Q: What does harmonic transition-state theory on optB88-vdW//rev-vdW-DF2 give for the reaction Cu(Me-amd)* → Cu* + Me-amd* on Al-terminated θ-CuAl2(001) precovered with 16.4 H per nm² (1.46 nm² cell, Me-amd: N,N'-dimethylacetamidinate) (remark: the same calculation in rev-vdW-DF2 missed its lab check on clean surfaces' barriers; the surface itself rearranges; the layer rearranges into a higher form than its reference, and a lower one may exist; an adsorbed state may be short-lived; it may split as it lands; the saddle has no imaginary mode on a rigid slab; the search may have missed a lower arrangement of the layer; may include a further rebuilding of the surface; may be too fast, as any rise to the separated fragments isn't counted)?
A: The log₁₀ of the forward rate constant k_f (s⁻¹) at 200 °C is 9.4, the log₁₀ of the forward rate constant k_f (s⁻¹) at 300 °C is 10.1 and the log₁₀ of the forward rate constant k_f (s⁻¹) at 400 °C is 10.5.

Q: What does HSE give for a Ca_Ga-Mg_Ga pair in monoclinic Ga2O3 (lowest-energy configuration for each charge state) (remark: the pair may not be bound; not checked against measurements)?
A: The relaxation volume in charge state -2 with the Fermi level at the valence band maximum is 16.7 Å^3, the relaxation volume for q = -2, E_F at the CBM is 1.9 Å^3, the ∂E^f/∂ε_biax, (001) plane, tensile ε > 0, q = -2, E_F = VBM is -301 meV/% and the linear coefficient of E_f(ε) for uniaxial stress in the [100] direction, ε > 0 in tension, charge state -2, ε_F at the VBM is -69 meV/%.

Task: estimate the r²SCAN result for a Ga atom (neighbours O at 1.81, 1.83, 1.89 and 1.92 Å; nearest metal Ga at 2.72 Å; 3.09 Å from the defect) at interstitial H (charge +1; as a hydroxyl; nearest metals Zn at 2.3 Å, Ga at 2.4 Å, Zn at 2.8 Å, Ga at 3.0 Å and Ga at 3.1 Å) in Ga-Zn-O in the amorphous phase (Ga:Zn at. ratio 2:1) (remark: not checked against measurements; a learned potential made the glass; without the cell's charged background, about 0.2 eV higher per unit of positive charge; with the core hole its sign may differ).
Answer: Ga 1s BE shift (initial state only) vs. mean Ga BE of the defect-free film 0.73 eV and initial-state contribution to the Ga 1s binding energy shift, referenced to the same atom with no defect present 0.52 eV

Task: estimate the r²SCAN ΔSCF on r²SCAN+rVV10 geometries result for a C atom (in C7H19N2Sn; bonded to H, 2 C and Sn) of the adsorbed product of the step O-H* + Sn(iPr)(NMe2)3 → O-Sn(iPr)(NMe2)2* + HNMe2 on hydroxyl-covered wurtzite-type ZnO(0001) bearing 5.6 bridge-bonded OH groups per square nanometer (θ = 0.92 nm⁻²) (remark: its lab check passed, but had no case like this; the slab has an unscreened polarization field; the slab's own field lowers the top's lines by roughly 0.2 eV against the substrate's; the product may have lower forms).
Answer: C 1s BE (vs. E_vac of the adsorbate-free surface, one-point calibration to experiment) 288.14 eV

Task: estimate the r²SCAN+rVV10 result for wurtzite AlN:Mg,Hf (25 cation% Mg, 25 cation% Hf, substituted as whole cation columns along c) (unstrained Al24Mg12Hf12N48 supercell) (remark: the same calculation in HSE06 missed its lab check).
Answer: calculated band gap E_g (counting any defect levels) 3.17 eV

Task: estimate the r²SCAN result for one C atom captured by the Ta monovacancy in hexagonal TaB2 in P6/mmm (C coordinated to 3 B, host B in off-lattice positions) (remark: not checked against measurements; the real crystal is probably full of vacancies, unlike this ideal one).
Answer: E_b of interstitial C to the vacancy (no ZPE, E_b > 0 for attraction) 0.96 eV and interstitial C–vacancy binding energy including zero-point energy (positive = attractive) 0.97 eV

Task: estimate the PBEsol ΔSCF on r²SCAN+rVV10 geometries result for a C atom (bonded to 2 H and 2 C) of intact adsorbed (3-aminopropyl)triethoxysilane on a-SiO2 with F coverage of 4.1 nm⁻² (θ = 0.69 nm⁻²) (remark: not checked against measurements; one small patch, and a learned potential made the glass; the surface is metastable, as it has a lower form).
Answer: core-level C 1s binding-energy shift (relative to C bonded to 2 H and 2 C in gaseous APTES) 0.44 eV

Task: estimate the r²SCAN on r²SCAN+rVV10 geometries result for a surface O atom (bonded to 2 Ta; 1.9 Å below the adsorbate-free surface's top heavy atom) beside the adsorbed product of the step O-H* + TaCl5 → O-TaCl4* + HCl on amorphous Ta2O5 bearing 4.7 OH groups per square nanometer (θ = 0.79 nm⁻²) (remark: one small patch, and a learned potential made the glass; the surface is metastable, as it has a lower form; the product may have lower forms).
Answer: Q_Bader of O (ground state) -1.15 e and QTAIM charge of O in the presence of the core hole, including the hole's charge -0.72 e

Task: estimate the r²SCAN on HSE06 geometries result for the point defect Y_C in diamond (C) (charge +2, spin 3/2, about C3v symmetry, nucleus: C with 4 C at 1.52 to 1.55 Å, 2.21 Å from the atom with the most spin, mean of 3 alike) (remark: the ground state is unsure; in a test radical the isotropic part was over 25% off the all-electron value).
Answer: isotropic ¹³C hyperfine coupling constant 9.51 MHz and ¹³C anisotropic hyperfine parameter b (A∥ = a + 2b) 1.62 MHz

Q: What does ωB97M-V//ωB97X-D3(BJ) give for the gas-phase dissociative electron attachment e⁻ + TeCl(OtBu) → Te(OtBu) + Cl⁻ (remark: not checked against measurements)?
A: The reaction threshold energy from thermochemistry at 0 K is -0.85 eV.

Task: estimate the HSE06 (relaxed in HSE06) result for V_O in a-Sn-Zn-O (Sn:Zn = 1:2) (remark: a learned potential made the glass; not checked against measurements; the RPA puts such levels lower in energy; some of its traps are shallow in r2SCAN, and may ionise in a larger cell).
Answer: σ[ε(+2/0)], site-to-site 0.45 eV, standard deviation among sites of the charge-state transition level (+2/0), after any energetically downhill hop in either charge state 0.43 eV and standard deviation over sites of the +2/0 transition level, both charges at one site 0.30 eV

Task: estimate the r²SCAN result for the point defect Co_i in alpha-Al2O3 in R-3c (charge -1, atom: Co with 3 O at 1.83 to 2.24 Å and 4 Al at 2.07 to 2.32 Å, part of the defect).
Answer: QTAIM atomic charge of Co in the ground state -0.69 e

Task: estimate the rev-vdW-DF2 result for WO on the Si-precovered (16.9 atoms nm⁻²), Si-terminated tetragonal WSi2(112) surface (supercell area of 1.24 nm²) (remark: the surface itself rearranges; the layer rearranges into a lower form than its reference).
Answer: shortest W-Si distance (adsorbate W, surface Si) 2.45 Å, shortest W_ads–W_surf distance 3.02 Å, shortest O-Si distance (adsorbate O, surface Si) 1.67 Å and intra-adsorbate W–O bond length 2.04 Å

Task: estimate the RPBE//rev-vdW-DF2 result for the reaction Al(N(CH3)2)(EtCp)* → Al(EtCp)* + N(CH3)2* on Al-terminated NiAl(100) (remark: this method puts whole depositions too far uphill; an adsorbate's ring lies on the surface, and has nearly left its metal).
Answer: reaction energy with each species adsorbed separately 0.03 eV

Q: What does r²SCAN ΔSCF on r²SCAN+rVV10 geometries give for a surface Hf atom (bonded to 6 O, and to O of the adsorbate; 1.4 Å below the adsorbate-free surface's top heavy atom; one of 2 alike) beside the adsorbed product of the step CCTBA → CO* + C11H10Co2O5* (CCTBA dissociates at its Co-C bond) on clean m-HfO2(-111) (θ = 0.76 nm⁻²) (remark: its lab check passed, but had no case like this; the product may have lower forms; less sure for a transition metal in a compound)?
A: The Hf 4f7/2 relative binding energy (substrate line set to zero) is 0.13 eV, the initial-state contribution to the Hf 4f7/2 core-level shift relative to the substrate peak is 0.11 eV and the final-state contribution to the Hf 4f7/2 core-level shift relative to the substrate peak is 0.02 eV.

Task: estimate the r²SCAN result for Mo substituting for Ti at the (113) twin boundary in C54 TiSi2 (1.4 solute atoms per nm², with a the shortest axis and c the longest) (remark: not checked against measurements; the solute's site lies off the boundary plane).
Answer: segregation energy at the most favourable site relative to the corresponding bulk TiSi2 site, negative if bound -0.04 eV

Task: estimate the r²SCAN result for Al-terminated θ-CuAl2(001)/TiN(001) coincidence interface with S on the Al site (A = 0.72 nm² per solute, coincidence lattice of 1:4 surface meshes, azimuthal rotation 0°, TiN strained by 0.3% and 0.3%) (remark: not checked against measurements; an idealized interface, with no sites tried inside the TiN).
Answer: surface segregation energy from a substitutional site in bulk CuAl2 to the TiN fracture surface (negative if favorable) -0.65 eV

Q: What does GGA-PBEsol give for an ordered alloy with Mg substituting for 1 of 16 W atoms in W in Im-3m (charge-neutral W15Mg cell with Pm-3m symmetry, uniaxial tensile loading along [100], all other stress components relaxed to zero)?
A: The true axial stress σ_t under 15% tensile strain is 26.0 GPa and the true axial stress σ_t under 17.5% tensile strain is 25.1 GPa.

Task: estimate the LAK on r²SCAN geometries result for a Ga atom (neighbours O at 1.81, 1.88, 1.92, 2.04 and 2.08 Å; nearest metal Ga at 2.88 Å; 4.88 Å from the defect) at an O vacancy (charge +1; the missing O was bonded to 2 Ga and 1 Zn; nearest metals Ga at 1.6 Å, Ga at 2.0 Å, Zn at 2.4 Å, Zn at 3.1 Å and Zn at 3.2 Å) in Ga-Zn-O in the amorphous phase (Ga:Zn at. ratio 1:1) (remark: a learned potential made the glass; this form is never the stable one in HSE06).
Answer: l = 0 component of the spin population in the atom's PAW augmentation sphere 0.002 electrons, n_p↑ − n_p↓ within the atomic PAW sphere 0.003 electrons and d component of the site-projected spin magnetisation (PAW sphere) 0.002 electrons

Task: estimate the r²SCAN+rVV10 result for a C atom (in a molecule with no bond to the surface; bonded to 3 H and N; one of 6 alike) of intact adsorbed HfCp(NMe2)3 on NH2/NH-terminated β-Si3N4(0001) with 6.0 NH2 nm⁻² and 6.0 NH nm⁻² (θ = 0.67 nm⁻²).
Answer: d_min(C–H) 1.09 Å, maximum C–H bond length 1.10 Å, bond distance R(C–N) 1.44 Å and height relative to the topmost heavy atom of the surface before adsorption 5.2 Å

Task: estimate the ωB97X-D3(BJ) result for the gas-phase protolysis of the tin complex Sn(N(CH3)2)4 by HCl to give Sn(N(CH3)2)3Cl + HN(CH3)2.
Answer: new Sn–Cl bond length in the first product 2.35 Å, Mayer bond order of the first product's new tin–chlorine bond 0.95, Hirshfeld atomic charge of tin in product 1 0.64 e, H-N bond length in the second product (bond formed by the reaction) 1.01 Å and Mayer bond index for the H-N bond formed in the second product 0.98

Task: estimate the RPBE//r²SCAN+rVV10 result for the ligand transfer F* + Al(CH3)3 → CH3* + AlF(CH3)2, which hands CH3 to a top Hf atom (originally bonded to 6 F; already with 1 CH3 in place of as many F) on HfF4 (100) surface (1.52 nm² supercell) (remark: not checked against measurements; the product has a lower form).
Answer: overall reaction energy, separated reactants to separated products 1.05 eV and desorption energy of the product molecule 0.96 eV

Task: estimate the r²SCAN+rVV10 result for a coherent epitaxial W layer on clean c-TaN(100) (1-ML overlayer) (remark: depends on the slab's thickness, as the crystal is unstable; includes a change of the substrate itself; a soft, vacancy-free slab, unlike the real crystal).
Answer: q_Bader per atom (first layer) 0.05 e, magnitude of the Hirshfeld spin moment per top-layer atom 0.00 μB and top-layer d-band center, ε_d − E_F 0.20 eV

Task: estimate the rev-vdW-DF2 result for the reaction CH3C(CH2)CH2* → tmm* + H* on Al/Ru-terminated RuAl(110) (tmm: trimethylenemethane) (remark: not checked against measurements).
Answer: reaction energy with each species adsorbed separately -0.12 eV